First-principles data

Within B3LYP-D4/C-PCM with no outer waters, [Fe(C6H5N3)2(H2O)4]³⁺(aq) (octahedral, sextet, ligand bound by 2 ring N, protonated at ring N ×2; ligand, in any protonation state: benzotriazole) is found to have a shortest bond length from Fe to the ligand's ring N of 2.069 Å, a longest bond length from Fe to the ligand's ring N of 2.079 Å, a shortest bond length from Fe to water of 2.058 Å and a longest bond length from Fe to water of 2.070 Å.